Simulation summary

When AmZr2F11 (space group Ibam) is calculated with DFT (r2SCAN), the enthalpy of formation is -4.0 eV/atom.
When K2Cu2NpS4 (space group C2/m) is calculated with r²SCAN shifted to the HSE06 gap, the refractive index extrapolated to infinite wavelength is 2.44, the high-frequency dielectric constant ε_∞ is 5.96, the index of refraction n for 589 nm light is 2.97, the birefringence in the long-wavelength limit is 0.431, the birefringence (λ = 589 nm) is 1.110 and the direct absorption onset at α = 1 μm⁻¹ is 1.70 eV.
When Y3Pt2Ga4 (space group C2/m) is calculated with DFT (r2SCAN), the enthalpy of formation is -1.0 eV/atom.
When RuIr6Cu (space group P4/mmm) is calculated with DFT (r2SCAN), the average QTAIM atomic volume of Ru is 12.2 Å^3, the average QTAIM atomic volume of Ir is 14.9 Å^3 and the average QTAIM atomic volume of Cu is 9.6 Å^3.
We ran DFT (r2SCAN) on Pt3Ga2 (space group P63/mmc) and found that its N(E_F) including spin-orbit coupling is 0.15 per eV per atom.
When Ba2SrTe2 (space group P4/mbm) is calculated with r²SCAN+rVV10, the average Ba Bader charge is 1.19 e, the average Sr Bader charge is 0.61 e and the average Te Bader charge is -1.50 e.
When C13H4BF10NO2S (space group P-1) is calculated with r²SCAN+rVV10, the number of 2p electrons per oxygen atom in filled states is 4.8, the band center ε_2p − E_VBM of occupied O states is -3.19 eV, the number of 2p electrons per nitrogen atom in filled states is 4.2, the band center ε_2p − E_VBM of occupied N states is -5.26 eV, the number of 3p electrons per sulfur atom in filled states is 1.5 and the band center ε_3p − E_VBM of occupied S states is -6.85 eV.
When MgPtNpO6 (space group P-31c) is calculated with DFT (r2SCAN), the number of 5d electrons per platinum atom in filled states is 7.5, the band center ε_5d − E_VBM of occupied Pt states is -3.96 eV, the number of 6d electrons per neptunium atom in filled states is 1.6, the band center ε_6d − E_VBM of occupied Np states is -4.27 eV, the number of 5f electrons per neptunium atom in filled states is 3.6 and the band center ε_5f − E_VBM of occupied Np states is -1.50 eV.
We ran DFT (r2SCAN) on Ba3Ru2TaO9 (space group P63/mmc) and found that its saturation magnetisation μ_0M_s is 0.057 T and its Fermi-level spin polarization is -88 %.
We ran DFT (r2SCAN) on EuOs2P2 (space group I4/mmm) and found that its CIE 1976 lightness is 68, its redness (a*) is 1, its yellowness (b*) is 0.00 and its C* is 1.
When Fe2Cr3O12 (space group P21/c) is calculated with r²SCAN+U, the number of 3d electrons per iron atom in filled states is 5.5, the band center ε_3d − E_VBM of occupied Fe states is -5.59 eV, the number of 3d electrons per chromium atom in filled states is 3.9, the band center ε_3d − E_VBM of occupied Cr states is -3.70 eV, the number of 2p electrons per oxygen atom in filled states is 4.7 and the band center ε_2p − E_VBM of occupied O states is -2.28 eV.
We ran DFT (r2SCAN) on La2Ir4Ga3Ge (space group P-4m2) and found that its calculated E_gap with SO coupling is 0.00 eV.
When AgAuZn2 (space group P4/mmm) is calculated with DFT (r2SCAN), the zz component of the Ag electric-field-gradient tensor in its principal axis system is 1.66 ×10²¹ V/m², the EFG asymmetry parameter η at the Ag site is 0.00, the zz component of the Zn electric-field-gradient tensor in its principal axis system is -0.91 ×10²¹ V/m², the EFG asymmetry parameter η at the Zn site is 0.84, the modulus of the zinc nuclear quadrupole coupling e²Qq/h is 2.68 MHz and the highest Zn NQR frequency is 0.728 MHz.
When CaPdP2O7 (space group Imma) is calculated with r²SCAN with spin–orbit coupling, the VB spin splitting is 0.00 meV, the coefficient α of the SOC-induced valence-band spin splitting is 0.00 eV Å, the spin splitting Δ_CB is 0.00 meV and the linear spin-splitting coefficient of the conduction band is 0.00 eV Å.
When PbCN2 (space group Pnma) is calculated with r²SCAN with spin–orbit coupling, the VB spin splitting is 0.00 meV, the coefficient α of the SOC-induced valence-band spin splitting is 0.00 eV Å, the spin splitting Δ_CB is 0.00 meV and the linear spin-splitting coefficient of the conduction band is 0.00 eV Å.
We ran DFT (r2SCAN) on ordered CuTe0.25Se0.5S0.25 (space group I-4) and found that its orbital-resolved DOS at E_F for Cu 3d (eV⁻¹ per Cu atom) is 0.46, its orbital-resolved DOS at E_F for Te 5s (eV⁻¹ per Te atom) is 0.016, its orbital-resolved DOS at E_F for Te 5p (eV⁻¹ per Te atom) is 1.26, its orbital-resolved DOS at E_F for Se 4p (eV⁻¹ per Se atom) is 0.81 and its orbital-resolved DOS at E_F for S 3p (eV⁻¹ per S atom) is 0.60.